DFT results

compound, space group, system, theory, remark, result
tetragonal ScHfCN(001) slab, P4/nmm, slab: large, RPBE, -, hydrogen adsorption energy calculated with the RPBE functional -0.06 eV
tetragonal nickel zinc tin nitride (Ni6ZnSnN2), P4/mmm, "(001) face, slab: large", RPBE, -, hydrogen adsorption energy calculated with the RPBE functional -0.11 eV; chlorine adsorption energy calculated with the RPBE functional -0.74 eV; RPBE adsorption energy difference E_ads(H) − E_ads(Cl) 0.64 eV
Os2Ga5Si, C2/m, "(201) surface, slab: large", RPBE, -, hydrogen adsorption energy calculated with the RPBE functional -0.69 eV; sulfur adsorption energy calculated with the RPBE functional -1.13 eV; RPBE adsorption energy difference E_ads(H) − E_ads(S) 0.44 eV
orthorhombic Cu2NiSiS4(010) slab, Fmm2, -, RPBE, -, hydrogen adsorption energy calculated with the RPBE functional -0.08 eV
orthorhombic lanthanum germanide (LaGe), Cmcm, "(010) face, slab: large", RPBE, -, hydrogen adsorption energy calculated with the RPBE functional -0.39 eV
tetragonal ordered Hf0.2Ti0.8N(310) slab, I4/m, slab: large, RPBE, -, hydrogen adsorption energy calculated with the RPBE functional -0.14 eV
monoclinic ordered CoSb1.5As0.5(100) slab, P21, -, RPBE, -, hydrogen adsorption energy calculated with the RPBE functional -0.01 eV
trigonal intermetallic CoNiSn3(0001) slab, P3m1, -, RPBE, -, hydrogen adsorption energy calculated with the RPBE functional -0.15 eV
orthorhombic intermetallic Ti3Cu2ZnGa6, Cmmm, -, RPBE, -, hydrogen adsorption energy calculated with the RPBE functional -0.31 eV
IrIn3, I-4, (110) surface, RPBE, -, hydrogen adsorption energy calculated with the RPBE functional -0.39 eV; sulfur adsorption energy calculated with the RPBE functional -0.55 eV; RPBE adsorption energy difference E_ads(H) − E_ads(S) 0.15 eV
Ag24In7Si, Pm-3m, "(111) surface, slab: large", RPBE, -, hydrogen adsorption energy calculated with the RPBE functional 0.14 eV; chlorine adsorption energy calculated with the RPBE functional -0.52 eV; RPBE adsorption energy difference E_ads(H) − E_ads(Cl) 0.65 eV
cubic intermetallic Li7Ni8CuBi8(111) slab, Fm-3m, -, RPBE, relaxed again to a volume 8% larger than its try's, hydrogen adsorption energy calculated with the RPBE functional -0.49 eV